Simulation summary

According to DFT-r2SCAN, an O atom (bonded to 3 In and 1 Zn; 2.92 Å from the defect) at an O vacancy (charge 0; the missing O was bonded to 2 In and 2 Zn; nearest metals In at 1.4 Å, Zn at 2.0 Å, Zn at 2.0 Å, Zn at 3.3 Å and Ga at 3.3 Å) in amorphous InGaZnO4 (cooled at 270 K/ps) (remark: such values missed their lab check; a learned potential made the glass; the structure isn't a minimum in HSE06; includes a lasting rearrangement of the glass) has a quadrupole coupling C_Q of ¹⁷O of -2.69 MHz and a field-gradient asymmetry η of 0.73.

According to r2SCAN+rVV10, the reaction O-[C4H12NSi]* + Ru(dmpd)2 → O-Ru(dmpd)* + [C4H12NSi]dmpd (Ru(dmpd)2 = bis(2,4-dimethylpentadienyl)ruthenium) at a full inhibitor layer of bis(dimethylamino)dimethylsilane (bound by SiMe2(NMe2)2 + H* → SiC4H12N* + C2H7N; 2.1 per nm²) on amorphous SiO2 with 4.1×10¹⁴ OH/cm² (1.45 nm² supercell) (remark: not checked against measurements; one patch of a glass that a learned potential made; the slab has a lower form) has a reaction energy (from the separated reactants to the adsorbed products) of 1.89 eV and a reaction energy (from the separated reactants to the separated products) of 2.50 eV.